DFT results

We ran DFT-HSE06 on nitrogen replacing oxygen adjacent to tantalum replacing hafnium ($\mathrm{N_{O}}$–$\mathrm{Ta_{Hf}}$) in monoclinic HfO$_{2}$ (O site, CN = 4 (Hf), d$_{avg}$ = 2.20 Å, M = 0 μB (q = 0), 1 μB (q = -1)) (remark: the host also self-traps holes; such values missed their lab check) and found that its emission width at 0 K (hole capture at charge -1) is 0.53 eV.
When the reaction Zr* + N2H4(g) → Zr(N2H4)* at a top Zr atom (originally bonded to 6 F) on β-phase ZrF$_{4}$(100) (1.54 nm² supercell) is calculated with HSE06-D3(BJ)//r2SCAN+rVV10 (remark: not checked against measurements; a state may be metastable), the reaction energy of the ligand's uptake is -1.77 eV.
We ran DFT-r2SCAN on the H-decorated C_O defect in the near-interface region of a-Al$_{2}$O$_{3}$ on bixbyite In$_{2}$O$_{3}$(001) (depth into In$_{2}$O$_{3}$ (bixbyite) from interface 1: 2.5 Å) (remark: one site in one model; a metastable level in HSE06; includes a wider rearrangement of the stack; the same calculation in HSE06 missed its lab check) and found that its transition level above valence band of bixbyite In2O3 (+2/+1) is 1.57 eV.
When O-deficient site (V_O) with 2 F added, close to the a-SiO$_{2}$/a-InGaZnO$_{4}$ interface (at a depth of 0.3 Å in amorphous SiO$_{2}$ from interface 1) is calculated with HISS (remark: one site in one model; involves a charge at which the stack's own anions bond to each other; the same calculation in HSE06 missed its lab check), the transition level above valence band of amorphous InGaZnO4 (+2/+1) is 0.40 eV.
When the reaction 1/2 [CoCl2]2(g) + 22/3 SiH2Cl2(g) → CoSi2(s) + 2/3 SiCl4(g) + 14/3 SiHCl3(g) + 5 H2(g) is calculated with rev-vdW-DF2 (remark: this method missed its lab check, putting depositions too far uphill), the electronic reaction energy is -4.24 eV, the reaction free energy with each gas at 1 bar (200 °C) is -5.03 eV, the reaction free energy with each gas at 1 bar (300 °C) is -5.16 eV and the reaction free energy with each gas at 1 bar (400 °C) is -5.30 eV.
We ran HSE06 on r2SCAN geometries on a Ga atom (bonded to 4 O; 2.90 Å from the defect) at an O vacancy with one H 2.7 Å away (charge -1; as H on metal; the missing O was bonded to 1 In, 1 Ga and 1 Zn; the metals nearest to the vacant site are In at 1.3 Å, Ga at 1.6 Å, Zn at 2.7 Å, In at 3.1 Å and Ga at 3.4 Å) in melt-quenched amorphous InGaZnO$_{4}$ (quench rate 270 K/ps) (remark: such values missed their lab check; a learned potential made the glass; metals trap two of the electrons, and in HSE06 such forms are almost never as stable as charge +1; the sign means little, as η is near 1) and found that its quadrupole coupling C_Q of ⁷¹Ga is -20.5 MHz.
When the band of the antisymmetric C-H stretch of CH3 bonded to C (2 modes per cell) at the reacting site after the step O-H* + Hf(MeCp)2Me(OMe) → O-Hf(MeCp)Me(OMe)* + MeCpH on α-cristobalite SiO$_{2}$(101) surface with 4.9 single silanol groups per nm² (1.6 nm² surface cell) is calculated with rev-vdW-DF2 (remark: not checked against measurements; the product may have lower forms), the infrared intensity (per cell, field normal to the surface) is 11 km/mol.
When the reaction CoH(PF3)4* → CoH(PF3)3* + PF3* on Co/Si-terminated CoSi(100) precovered with 5.1 CH3 per nm² (1.56 nm² cell) is calculated with harmonic transition-state theory on optB88-vdW//rev-vdW-DF2 (remark: the same calculation in rev-vdW-DF2 missed its lab check on clean surfaces' barriers; it may split as it lands; only an estimate, as no saddle converged; may be too fast, as any rise to the separated fragments isn't counted), the log10 of the forward rate constant in s⁻¹ (200 °C) is 1.3, the log10 of the forward rate constant in s⁻¹ (300 °C) is 3.0 and the log10 of the forward rate constant in s⁻¹ (400 °C) is 4.2.
When an S atom (bonded to 2 H, and to Zr of the surface; donating an H bond to O) of intact adsorbed H2S on pristine (-111) facet of m-ZrO$_{2}$ (adsorbate coverage of 0.75 per nm²) is calculated with r2SCAN ΔSCF on r2SCAN+rVV10 geometries (remark: its lab check passed, but had no case like this; at best metastable, as a reacted form is lower), the core-level S 2p3/2 binding energy (from the vacuum level of the adsorbate-free surface, calibrated to one measured line) is 168.76 eV.
We ran HSE06-D3(BJ)//r2SCAN+rVV10 on the reaction Al(acnac)* + F* + Hacnac(g) → Al(acnac)2* + HF(g) (acnac = 4-iminopent-2-en-2-olate) at a top Al atom (originally bonded to 5 F) on (01-12) surface of α-AlF$_{3}$ at its pentacoordinate site (1.92 nm² supercell) (remark: not checked against measurements; a state may be metastable) and found that its reaction energy of the ligand's uptake is 0.52 eV.
We ran DFT-HSE06 on niobium replacing zinc ($\mathrm{Nb_{Zn}}$) in MgZnSe$_{2}$ in P-4m2 (ordered phase of the alloy) and found that its distance from the Nb atom to its nearest neighbour, Se (charge +3) is 2.41 Å, its displacement of the Nb atom from the lattice site (charge +3) is 0.01 Å, its distance from the Nb atom to its nearest neighbour, Se (charge +2) is 2.46 Å, its displacement of the Nb atom from the lattice site (charge +2) is 0.01 Å, its distance from the Nb atom to its nearest neighbour, Se (charge +1) is 2.54 Å and its displacement of the Nb atom from the lattice site (charge +1) is 0.01 Å.
We ran B3LYP-D4/C-PCM on the second intermediate in the aqueous cleavage of the Ge-Ge bond of Ge(GeH3)(OH)2-GeH3 (a cluster model of germanium) by water (4 further explicit waters, in pure water, associative path; at this point: with the bond broken and a new group on the center) and found that its Ge-Ge distance (bond to the leaving group) is 4.027 Å.
When one H2S molecule on free-standing monolayer h-BN with a 13-atom hole (the three rings about one B) whose 9 rim atoms each carry one H (in its physisorption well) is calculated with HSE06-D3(BJ) on r2SCAN+rVV10 geometries, the calculated gap between the filled and empty levels at Γ (in a periodic sheet of 92 atoms) is 5.49 eV.
When an O atom (bonded to 4 Zn; to 5 Zn without the defect; 3.43 Å from the defect) at interstitial H (charge -1; as a hydroxyl; nearest metals Zn at 2.2 Å, Zn at 2.4 Å, Zn at 2.5 Å, Zn at 2.5 Å and Zn at 2.6 Å) in non-crystalline In-Zn oxide of metal composition In:Zn = 1:2 is calculated with DFT-r2SCAN (remark: not checked against measurements; a learned potential made the glass; it may ionize in a larger cell; metals trap two of the electrons, and in HSE06 such forms are almost never as stable as charge +1; includes a lasting rearrangement of the glass; without the cell's charged background, about 0.2 eV higher per unit of positive charge; with the core hole its sign may differ), the initial-state O 1s binding-energy shift (relative to its element's mean in the defect-free film) is 0.29 eV and the initial-state O 1s binding-energy shift (relative to the same atom without the defect) is 0.30 eV.
When the reaction 2 Ni(Me-amd)2(g) + SiH3CH3(g) → Ni2Si(s) + 4 CH3NC(CH3)NCH2(g) + 7/2 H2(g) + CH3(g) (Me-amd: N,N'-dimethylacetamidinate) is calculated with ωB97M(2) with measured sublimation enthalpies and rev-vdW-DF2's formation energy of the solid (remark: the same calculation in ωB97M-V missed its lab check), the reaction enthalpy at 298 K is 4.92 eV.
When an O atom (bonded to 3 In and 1 Zn; 3.37 Å from the defect) at an O vacancy holding one H (charge -1; as H on metal; the missing O was bonded to 3 In and 1 Zn; nearest metals In at 2.1 Å, In at 2.1 Å, Zn at 2.2 Å, In at 2.6 Å and Zn at 3.7 Å) in amorphous In-Ga-Zn oxide (In:Ga:Zn = 10:1:1) is calculated with DFT-r2SCAN (remark: such values missed their lab check; a learned potential made the glass; it may ionize in a larger cell; metals trap two of the electrons, and in HSE06 such forms are almost never as stable as charge +1), the quadrupole coupling C_Q of ¹⁷O is 2.93 MHz and the field-gradient asymmetry η is 0.78.
When an O atom (bonded to 2 Ga and 1 Zn; 2.70 Å from the defect) at an O vacancy with one H 2.9 Å away (charge -1; as H on metal; the missing O was bonded to 3 Ga; the metals nearest to the vacant site are Ga at 1.5 Å, Ga at 1.6 Å, Ga at 2.1 Å, Ga at 3.1 Å and Ga at 3.5 Å) in non-crystalline Ga-Zn oxide of metal composition Ga:Zn = 5:1 is calculated with HSE06 on r2SCAN geometries (remark: such values missed their lab check; a learned potential made the glass; metals trap two of the electrons), the quadrupole coupling C_Q of ¹⁷O is 5.67 MHz.
When O interstitial in amorphous In$_{2}$O$_{3}$ (mean over 5 sites with 3 In around the defect's anion, Fermi level at the conduction band minimum, against ½O2) is calculated with DFT-HSE06 (remark: a learned potential made the glass; not checked against measurements, and a related check on crystals missed), the formation energy (charge -2) is -0.03 eV.
When inward diffusion of O at the Si/Ti-terminated TiSi(210) surface (axes b < c < a, the most weakly bound atom of an adsorbed layer of 10.3 O atoms/nm² (10 per cell), with the others left on the surface, from its most stable site on the surface to that up to 2.15 Å deep) is calculated with RPBE on rescaled rev-vdW-DF2 geometries (remark: not checked against measurements), the overall barrier (without zero-point energy) is 0.67 eV.
We ran harmonic transition-state theory on rev-vdW-DF2 on SiBrI$_{2}$* ⟶ SiI$_{2}$* + Br* on the Si-terminated ZrSi$_{2}$(021) surface (c < a < b) (remark: this method missed its lab check on barriers) and found that its log10 of the forward rate constant in s⁻¹ (200 °C) is 8.2, its log10 of the forward rate constant in s⁻¹ (300 °C) is 9.0, its log10 of the forward rate constant in s⁻¹ (400 °C) is 9.6 and its log10 of the backward rate constant in s⁻¹ (300 °C, per site at unit coverages) is 1.6.
When interstitial rhodium ($\mathrm{Rh_{i}}$) in TiTaN$_{2}$ in I4$_{1}$/amd (ordered phase of the alloy) is calculated with optB86b-vdW on r2SCAN geometries (remark: not checked against measurements), the solution energy (against bulk Rh) is 7.86 eV.
We ran DD-RSH-CAM on boron replacing oxygen ($\mathrm{B_{O}}$) in Si$_{2}$ON$_{2}$ in Cmc2$_{1}$ and found that its distance from the B atom to its nearest neighbour, Si (charge -3) is 1.83 Å and its displacement of the B atom from the lattice site (charge -3) is 0.69 Å.
We ran HISS on a substitutional phosphorus impurity adjacent to a substitutional phosphorus impurity ($\mathrm{P_{Ge}}$–$\mathrm{P_{Ge}}$) in Ge (overall spin moment 0 μB when the defect charge is +2, 1 μB when it is +1) (remark: the pair isn't bound at some charges; from an extrapolated curve; such values missed their lab check) and found that its relaxation energy (charge +1, from the geometry of charge +2) is 0.45 eV and its Huang Rhys factor (charge +1, from the geometry of charge +2) is 26.
We ran PBE0-D3(BJ)//ωB97X-D3(BJ) on gaseous WCl5(OtBu) (name: (tert-butoxo)pentachlorotungsten) (remark: not checked against measurements) and found that its vertical ionization energy is 10.08 eV, its vertical electron affinity is 3.32 eV, its adiabatic electron affinity is 3.55 eV and its anion vertical detachment energy is 3.72 eV.
We ran DFT-PBEsol on InP in P6$_{3}$mc (wurtzite, (0001)[1-100] shear, all other stress components relaxed) (remark: the same calculation in r2SCAN missed its lab check) and found that its ideal shear strength (first peak of the true stress) is 4.95 GPa.
When a surface Ni atom (bonded to H and 9 Ni; level with the adsorbate-free surface's top heavy atom; one of 2 alike) beside the adsorbed product of the step NH3 → NH2* + H* (NH3 dissociates at a bond to H) on clean Ni(111) surface (adsorbate coverage of 1.20 per nm²) is calculated with r2SCAN+rVV10 (remark: the product may have lower forms), the bond length Ni-H is 1.69 Å, the shortest bond length Ni-Ni is 2.42 Å and the longest bond length Ni-Ni is 2.50 Å.
When the reaction C2H5* → C2H4* + H* on Al/Cu-terminated θ-CuAl2(101) is calculated with r2SCAN+rVV10//rev-vdW-DF2 (remark: not checked against measurements), the reaction energy (each species adsorbed separately) is 0.65 eV.
When silicon replacing arsenic adjacent to an arsenic-site vacancy ($\mathrm{Si_{As}}$–$\mathrm{V_{As}}$) in GaAs (spin state with total moment 1 μB for defect charge -1 and 0 μB for defect charge -2, metastable form of the defect at charge -1) is calculated with DFT-HSE06 (remark: one charge is never the lowest (negative U); the pair isn't bound at some charges; such values missed their lab check), the relaxation energy (charge -1, from the geometry of charge -2) is 0.50 eV and the relaxation energy (charge -2, from the geometry of charge -1) is 0.54 eV.
When a Ga atom (bonded to 4 O at 1.84 to 1.91 Å) in amorphous 2:3:1 indium-gallium-zinc oxide (quenched, defect-free, sample ID 8) is calculated with r2SCAN with semicore states (remark: such values missed their lab check; a learned potential made the glass), the quadrupole coupling C_Q of ⁷¹Ga is 12.7 MHz.
We ran LC-ωPBE-D3(BJ)/SMD//B3LYP-D4 on F⁻/NH$_{4}$⁺ attack on the Si–O bond of Si(NH$_{2}$)(OH)$_{2}$–OSiH$_{3}$ (SiON cluster model) in water (3 additional explicit water molecules, 1 M preassociated etchant, associative pathway) (remark: this method missed its lab check; the change with temperature is unreliable) and found that its log10 of the Eyring rate per bond in s⁻¹ (80 °C, 1 mol/L of preassociated etchant) is 1.9.
We ran PBEsol on r2SCAN+rVV10 geometries on Cd in place of Zn at the 180° domain wall on (21-30) in wurtzite ZnO (an IDB* with a kink every 2½ cells, whose step moves those kinks, charge 0, one defect per 89 Å² of wall) (remark: not checked against measurements) and found that its barrier for the wall to step through the defect (easier direction) is 0.421 eV, its barrier for the wall to step through the defect (harder direction) is 0.423 eV, its highest overall climb for the wall to pass the defect (easier direction) is 0.556 eV, its highest overall climb for the wall to pass the defect (harder direction) is 0.580 eV and its barrier for the same area of wall without the defect is 0.482 eV.
We ran harmonic transition-state theory on RPBE//rev-vdW-DF2 on the surface reaction PtI$_{2}$_ads → PtI_ads + I_ads on single-crystal Pt(111) and found that its log10 of the forward rate constant in s⁻¹ (200 °C) is 8.7, its log10 of the forward rate constant in s⁻¹ (300 °C) is 9.3, its log10 of the forward rate constant in s⁻¹ (400 °C) is 9.8 and its log10 of the backward rate constant in s⁻¹ (300 °C, per site at unit coverages) is 10.1.